Within transition-state theory on r²SCAN+rVV10 with PBEsol's prefactor, an individual Ni adatom at the Hf(0001) B-step with triangular microfacets (remark: this method missed its lab check on barriers; the slab's magnetism may be an artefact; the prefactor is assumed, and may be tenfold off) is found to have an exchange rate per path for step descent at 25 °C of 550 s⁻¹, an exchange rate per path for step descent at 100 °C of 49000 s⁻¹, an exchange rate per path for step descent at 250 °C of 8.2e+06 s⁻¹ and an exchange rate per path for step descent at 400 °C of 1.4e+08 s⁻¹.
An O atom (in C3H7O; bonded to C, and to Si of the surface) of reacted iPrOH (split into C3H7O (on Si) and H (on N)) on clean β-Si3N4(0001) slab (surface coverage 0.67 nm⁻²) was studied in r²SCAN+rVV10 (remark: the surface is metastable, as it has a lower form; other products may be lower), where its O-C bond distance equals 1.44 angstrom, its distance from adsorbate O to the bonded surface Si atom equals 1.60 angstrom and its height relative to the topmost heavy atom of the surface before adsorption equals 1.2 angstrom.
An unsupported (101) film with a thickness of 0.81 nm, made of HfAl3 (space group I4/mmm, No. 139) (Al3Ti-type (D022), 9 atomic planes, Al termination on both sides, truncated 0.90 Å above the next Al layer) was studied in PBEsol on rescaled r²SCAN geometries (remark: this method missed its lab check on elements' work functions; partly reconstructed from the ideal cut), where its work function Φ equals 4.11 eV.
Within LDA, polar orthorhombic (Pca21) Hf0.5Zr0.5O2 with uncompensated vacancies on 1.56% of the O sites (clamped to the polar phase's (001) plane at +2% biaxial strain, in its own lowest orientation, one quasi-random Hf16Zr16O63 cell) (remark: not checked against measurements) is found to have a ΔE relative to the polar Pca2_1 film of -7.5 meV per formula unit.
Within RPBE//r²SCAN+rVV10, the reaction Li* + F* + 2 NMe3(g) → Li vacancy + LiF(NMe3)2(g) at a top Li atom (originally bonded to 5 F) on LiF(100) (1.18 nm² cell) (remark: not checked against measurements) is found to have a total reaction energy per atom removed of 2.06 eV.
Within transition-state theory with Eckart tunneling on PW6B95-D3(BJ)//ωB97X-D3(BJ), the gas-phase conversion of Ti(CH3)Cl3 to Ti(OOH)Cl3 via protonolysis by H2O2 with release of CH4 (remark: the same calculation in ωB97M-V missed its lab check on rates) is found to have a log10 k at 100 °C (high-pressure limit, k in cm³ molecule⁻¹ s⁻¹) of -19.1, a log10 k at 200 °C (high-pressure limit, k in cm³ molecule⁻¹ s⁻¹) of -18.3, a log10 k at 300 °C (high-pressure limit, k in cm³ molecule⁻¹ s⁻¹) of -17.7 and a log10 k at 400 °C (high-pressure limit, k in cm³ molecule⁻¹ s⁻¹) of -17.3.
Within LAK on r²SCAN geometries, an O atom (bonded to 1 In and 2 Ga; 3.60 Å from the defect) at interstitial H (charge -1; as H on metal; nearest metals Ga at 1.6 Å, Ga at 1.8 Å, Ga at 2.9 Å, Ga at 3.1 Å and In at 3.2 Å) in amorphous In-Ga oxide (In:Ga = 1:2) (remark: such values missed their lab check; a learned potential made the glass; usually not the lowest form at this charge; includes a lasting rearrangement of the glass) is found to have a ¹⁷O quadrupole coupling constant (C_Q) of 4.93 MHz.
The recoil ejection of Si from the surface of Si0.5Ge0.5(100)-p(2×2) (clean, buckled dimers) (0 K, 1.22 nm² cell, Si kicked outward along the normal, 2 Si-Si and 1 Si-Ge bonds to the surface, 0.94 Å below the topmost atom) was studied in HSE06 on r²SCAN geometries (remark: not checked against measurements), where its unrelaxed removal energy of neutral Si (all atoms fixed) equals 6.32 eV.
Within r²SCAN+rVV10, the band of the symmetric Ru-Al stretch of Al bonded to two C and three Ru (mixed with the motion of the slab's own bonds; one mode per cell) at the reacting site after the step AlMe3 → AlMe2* + Me* on clean Ru(0001) (cell area 1.0 nm²) (remark: not checked against measurements; the product may have lower forms) is found to have an infrared intensity per cell for polarization perpendicular to the surface of 3.7 km/mol.
A substitutional carbon impurity at the nitrogen site paired with a substitutional carbon impurity at the nitrogen site in sinoite (Si2N2O) (charge -1, spin 1/2, about C1 symmetry, nucleus: C with 3 Si at 1.78 to 1.80 Å, part of the defect and with the most spin) was studied in HSE06, where its isotropic ¹³C hyperfine coupling constant equals 45.0 MHz, its ¹³C anisotropic hyperfine parameter b (A∥ = a + 2b) equals 56.7 MHz, its N↑ − N↓ in the atom's Voronoi cell equals 0.652 electrons, its spin-up minus spin-down s occupation in the atom's PAW sphere equals 0.017 electrons and its net p-electron spin within the atom's projector augmented-wave sphere equals 0.316 electrons.
Within r²SCAN-D4/SMD//B3LYP-D4, the Si-N bond-breaking step in wet etching of SiCN (modeled by the SiF3-NHSi(CH3)3 cluster) by liquid water (microsolvated by 3 additional waters, in pure water, associative channel) (remark: this method missed its lab check; no saddle was found, so a constrained structure stands in for it) is found to have a G_rel of the 4th TS (Si–N bond-breaking step, 25 °C, separated reactants as reference) of -1.7 kJ mol⁻¹.
Within r²SCAN-D4//ωB97X-D3(BJ), the gas-phase dissociative ionization e⁻ + SiMe3(SMe) → SiMe3 + SMe⁺ (rearranged) + 2 e⁻ (remark: not checked against measurements) is found to have a 0 K thermochemical limit for the reaction of 11.63 eV.
The reaction Pb* + pyridine(g) → Pb(py)* (py = pyridine) at a top Pb atom (originally bonded to 7 F) on (111) crystal plane of beta-phase PbF2, as a surface (1.35 nm² surface cell) was studied in r²SCAN+rVV10 (remark: not checked against measurements), where its ΔE_uptake of the ligand equals -0.64 eV.
Within HSE06 (relaxed in HSE06), interstitial hydrogen in amorphous indium gallium tin oxide (In:Ga:Sn = 4:1:1) (155-atom supercell, sample 5, E_F at the CBM, referenced to ½H2) (remark: a learned potential made the glass; not checked against measurements; includes a lasting rearrangement of the glass) is found to have an energy of formation at the most favourable site as a hydroxyl group with two neighbouring trapped electrons (charge -1) of 0.62 eV.
gaseous TaF(OH) (name: fluoro(hydroxo)tantalum) was studied in binary-encounter-Bethe (BEB) theory on Hartree-Fock orbitals with an ωB97M-V threshold (remark: not checked against measurements; a ground state's spin is unsure), where its total electron ionization cross section at 8 eV equals 0.0767 Å², its total electron ionization cross section at 10 eV equals 0.717 Å² and its total electron ionization cross section at 12 eV equals 1.38 Å².
Within r²SCAN molecular dynamics, the recoil ejection of AlBr from the surface of (111) surface of aluminum, initially bare, with 3.6 bromine atoms added per square nanometer (AlBr kicked as a unit along the outward surface normal, shared ligands included, bound by 9 Al-Al and 1 Br-Al bonds, Al 2.66 Å below the topmost atom, 0.83 nm² supercell, T = 0 K, one 3.212 eV recoil trajectory) is found to have an AlBr displacement along the outward normal at t = 260.97 fs of 3.50 angstrom and an AlBr displacement along the outward normal at t = 373.94 fs of 4.01 angstrom.
Within r²SCAN+rVV10, Y- and Ta-codoped o-HfO2 (Pca2₁), Y at 6.25% and Ta at 6.25% of the cation sublattice (0% biaxial strain relative to the polar phase's (001) plane, lowest-energy orientation for this phase, one Hf28Y2Ta2O64 SQS cell) is found to have an average volume per cation of 33.30 Å³ and a (σ_xx + σ_yy)/2 with z along the plane normal, tensile positive of 0.0 GPa.
An O atom (bonded to 1 In and 3 Zn; 2.73 Å from the defect) at an O vacancy with one H 2.2 Å away (charge -1; as H on metal; the missing O was bonded to 1 In and 3 Zn; the metals nearest to the vacant site are Zn at 1.6 Å, In at 1.9 Å, Zn at 2.1 Å, Zn at 2.2 Å and Zn at 3.2 Å) in amorphous In-Zn oxide (In:Zn = 1:3) was studied in r2SCAN (remark: such values missed their lab check; a learned potential made the glass; the structure isn't a minimum in HSE06; it may ionize in a larger cell; metals trap two of the electrons, and in HSE06 such forms are almost never as stable as charge +1), where its ¹⁷O quadrupole coupling constant (C_Q) equals 2.08 MHz and its electric field gradient asymmetry parameter equals 0.65.
A substitutional scandium impurity at the hafnium site paired with a substitutional scandium impurity at the hafnium site in baddeleyite-type HfO2 (charge -1, spin 1/2, about C1 symmetry, nucleus: O with 3 Hf at 2.04 to 2.18 Å, 2.71 Å from the atom with the most spin) was studied in HSE06 (remark: this charge is never the stable one; the sign means little, as η is near 1), where its ¹⁷O nuclear quadrupole coupling e²Qq/h equals 1.41 MHz and its asymmetry parameter η equals 0.94.
Within RPBE ΔSCF on r²SCAN+rVV10 geometries, a surface Mo atom (bonded to 10 Mo, and to N of the adsorbate; 0.4 Å above the adsorbate-free surface's top heavy atom; one of 2 alike) beside intact adsorbed Mo(NtBu)2(NMe2)2 on clean Mo(110) (surface coverage 0.65 nm⁻²) (remark: its lab check passed, but had no case like this; at best metastable, as a reacted form is lower) is found to have a Mo 3d5/2 binding energy (referenced to the Fermi level, calibrated to one measured line) of 228.09 eV and a XPS chemical shift of Mo 3d5/2 from the substrate component of 0.20 eV.
An O atom (bonded to 4 In; 3.04 Å from the defect) at an O vacancy with one H 3.6 Å away (charge -1; as H on metal; the missing O was bonded to 3 In and 1 Ga; the metals nearest to the vacant site are Ga at 1.3 Å, In at 1.7 Å, In at 2.6 Å, In at 2.6 Å and In at 3.7 Å) in amorphous indium-gallium oxide (3:1 In:Ga) was studied in LAK on r²SCAN geometries (remark: such values missed their lab check; a learned potential made the glass; metals trap two of the electrons, and in HSE06 such forms are almost never as stable as charge +1), where its ¹⁷O quadrupole coupling constant (C_Q) equals 1.80 MHz.
Within ωB97X-D3(BJ), the transition state of the gas-phase oxidative addition Cu(acac) + H2O → CuH(acac)(OH) (singlet path; acac: acetylacetonate) is found to have an imaginary-mode wavenumber (magnitude) of 542 cm^-1 and a Hirshfeld partial charge summed over the first reactant's atoms of 0.22 e.
An ordered alloy with B on 1 of 2 Al sites in AlN (space group P63mc) (wurtzite structure, neutral AlBN2 cell of symmetry Cm, B fills whole (0001) planes, in shear on (10-10) along [-12-10], other stresses relaxed) was studied in RPBE (remark: the cell distorts with no load, and only one orientation of that was followed; B has broken a bond, so the cell is no longer wurtzite), where its shear component of the Cauchy stress at an imposed shear strain of 1.4% equals 1.22 GPa, its shear component of the Cauchy stress at an imposed shear strain of 3.5% equals 2.82 GPa, its shear component of the Cauchy stress at an imposed shear strain of 7% equals 4.85 GPa, its shear component of the Cauchy stress at an imposed shear strain of 10.5% equals 6.14 GPa, its shear component of the Cauchy stress at an imposed shear strain of 12.2% equals 6.50 GPa and its shear component of the Cauchy stress at an imposed shear strain of 14% equals 6.70 GPa.
The reaction MeOH → OMe* + H* (dissociative adsorption) on bare (10-10)-oriented wurtzite ZnO substrate (1.34 nm² surface cell) was studied in HSE06-D3(BJ)//r²SCAN+rVV10 (remark: not checked against measurements), where its adsorption energy before reaction, E(adsorbed) − E(separated) equals -1.35 eV, its product energy referenced to the separated reactants equals -0.96 eV and its reaction energy at the most stable site found, from separated reactants to product equals -1.21 eV.